Calculated properties

At the WC level, Y3RhAgPdGa3 (P-6) (remark: doubtful: it includes the strain energy of another functional's geometry) shows an energy of mixing ΔE_mix (reference states: Y3RhPd2Ga3 and Y3RhAg2Ga3, both in space group P-62m) of -2.853 meV/atom.